DFT results

a-Co71Ta18P11
functional: DFT-r2SCAN
remark: a learned potential made the glass
specific heat capacity in the harmonic approximation at 100 K: 0.179 J/g·K
specific heat capacity in the harmonic approximation at 150 K: 0.236 J/g·K
specific heat capacity in the harmonic approximation at 200 K: 0.267 J/g·K
specific heat capacity in the harmonic approximation at 250 K: 0.284 J/g·K
specific heat capacity in the harmonic approximation at room temperature: 0.294 J/g·K
specific heat capacity in the harmonic approximation at 400 K: 0.305 J/g·K

non-crystalline In2O3/Ga2O3-doped SnO2 (14.7 mol% In2O3 and 8 mol% Ga2O3)
functional: r2SCAN+rVV10
remark: a learned potential made the glass
specific heat capacity in the harmonic approximation at 100 K: 0.160 J/g·K
specific heat capacity in the harmonic approximation at 150 K: 0.238 J/g·K
specific heat capacity in the harmonic approximation at 200 K: 0.300 J/g·K
specific heat capacity in the harmonic approximation at 250 K: 0.346 J/g·K
specific heat capacity in the harmonic approximation at room temperature: 0.379 J/g·K
specific heat capacity in the harmonic approximation at 400 K: 0.422 J/g·K

non-crystalline Se61Te28As11
functional: r2SCAN+rVV10
remark: a learned potential made the glass
specific heat capacity in the harmonic approximation at 100 K: 0.207 J/g·K
specific heat capacity in the harmonic approximation at 150 K: 0.236 J/g·K
specific heat capacity in the harmonic approximation at 200 K: 0.250 J/g·K
specific heat capacity in the harmonic approximation at 250 K: 0.257 J/g·K
specific heat capacity in the harmonic approximation at room temperature: 0.261 J/g·K
specific heat capacity in the harmonic approximation at 400 K: 0.265 J/g·K

a-Mo54Fe40P6
functional: DFT-r2SCAN
remark: a learned potential made the glass; some cells are partly ordered
specific heat capacity in the harmonic approximation at 100 K: 0.195 J/g·K
specific heat capacity in the harmonic approximation at 150 K: 0.253 J/g·K
specific heat capacity in the harmonic approximation at 200 K: 0.281 J/g·K
specific heat capacity in the harmonic approximation at 250 K: 0.296 J/g·K
specific heat capacity in the harmonic approximation at room temperature: 0.305 J/g·K
specific heat capacity in the harmonic approximation at 400 K: 0.315 J/g·K

non-crystalline HfO2-Lu2O3-ZrO2 (molar ratio 78.4:13.6:8)
functional: r2SCAN+rVV10
remark: a learned potential made the glass
specific heat capacity in the harmonic approximation at 100 K: 0.120 J/g·K
specific heat capacity in the harmonic approximation at 150 K: 0.175 J/g·K
specific heat capacity in the harmonic approximation at 200 K: 0.218 J/g·K
specific heat capacity in the harmonic approximation at 250 K: 0.251 J/g·K
specific heat capacity in the harmonic approximation at room temperature: 0.274 J/g·K
specific heat capacity in the harmonic approximation at 400 K: 0.304 J/g·K

a-Zr79Nb21
functional: DFT-r2SCAN
remark: a learned potential made the glass; some cells are partly ordered
specific heat capacity in the harmonic approximation at 100 K: 0.204 J/g·K
specific heat capacity in the harmonic approximation at 150 K: 0.238 J/g·K
specific heat capacity in the harmonic approximation at 200 K: 0.252 J/g·K
specific heat capacity in the harmonic approximation at 250 K: 0.259 J/g·K
specific heat capacity in the harmonic approximation at room temperature: 0.263 J/g·K
specific heat capacity in the harmonic approximation at 400 K: 0.267 J/g·K

non-crystalline Hf0.84Mg0.16O1.32N0.35
functional: r2SCAN+rVV10
remark: a learned potential made the glass
specific heat capacity in the harmonic approximation at 500 K: 0.330 J/g·K
specific heat capacity in the harmonic approximation at 600 K: 0.341 J/g·K

non-crystalline Si34Ge33Se33
functional: r2SCAN+rVV10
remark: a learned potential made the glass
specific heat capacity in the harmonic approximation at 500 K: 0.401 J/g·K
specific heat capacity in the harmonic approximation at 600 K: 0.406 J/g·K

amorphous Al65Si35 oxide
functional: r2SCAN+rVV10
remark: a learned potential made the glass
specific heat capacity in the harmonic approximation at 500 K: 0.998 J/g·K
specific heat capacity in the harmonic approximation at 600 K: 1.06 J/g·K

amorphous Fe68P19B13
functional: DFT-r2SCAN
remark: a learned potential made the glass
specific heat capacity in the harmonic approximation at 100 K: 0.244 J/g·K
specific heat capacity in the harmonic approximation at 150 K: 0.348 J/g·K
specific heat capacity in the harmonic approximation at 200 K: 0.411 J/g·K
specific heat capacity in the harmonic approximation at 250 K: 0.450 J/g·K
specific heat capacity in the harmonic approximation at room temperature: 0.475 J/g·K
specific heat capacity in the harmonic approximation at 400 K: 0.505 J/g·K

non-crystalline Al2O3-BaO (molar ratio 42.9:57.1)
functional: r2SCAN+rVV10
remark: a learned potential made the glass
specific heat capacity in the harmonic approximation at 500 K: 0.544 J/g·K
specific heat capacity in the harmonic approximation at 600 K: 0.566 J/g·K

non-crystalline Si0.9Mg0.1O1.48N0.28
functional: r2SCAN+rVV10
remark: a learned potential made the glass
specific heat capacity in the harmonic approximation at 500 K: 0.977 J/g·K
specific heat capacity in the harmonic approximation at 600 K: 1.04 J/g·K

non-crystalline O60Sn20Zn20
functional: r2SCAN+rVV10
remark: a learned potential made the glass
specific heat capacity in the harmonic approximation at 100 K: 0.184 J/g·K
specific heat capacity in the harmonic approximation at 150 K: 0.269 J/g·K
specific heat capacity in the harmonic approximation at 200 K: 0.334 J/g·K
specific heat capacity in the harmonic approximation at 250 K: 0.382 J/g·K
specific heat capacity in the harmonic approximation at room temperature: 0.417 J/g·K
specific heat capacity in the harmonic approximation at 400 K: 0.461 J/g·K

non-crystalline S50Ge36Se14
functional: r2SCAN+rVV10
remark: a learned potential made the glass
specific heat capacity in the harmonic approximation at 500 K: 0.450 J/g·K
specific heat capacity in the harmonic approximation at 600 K: 0.455 J/g·K

non-crystalline HfO2-La2O3 (molar ratio 93.6:6.4)
functional: r2SCAN+rVV10
remark: a learned potential made the glass
specific heat capacity in the harmonic approximation at 100 K: 0.120 J/g·K
specific heat capacity in the harmonic approximation at 150 K: 0.176 J/g·K
specific heat capacity in the harmonic approximation at 200 K: 0.219 J/g·K
specific heat capacity in the harmonic approximation at 250 K: 0.252 J/g·K
specific heat capacity in the harmonic approximation at room temperature: 0.275 J/g·K
specific heat capacity in the harmonic approximation at 400 K: 0.305 J/g·K

non-crystalline Te70Si17Se13
functional: r2SCAN+rVV10
remark: a learned potential made the glass
specific heat capacity in the harmonic approximation at 500 K: 0.234 J/g·K
specific heat capacity in the harmonic approximation at 600 K: 0.235 J/g·K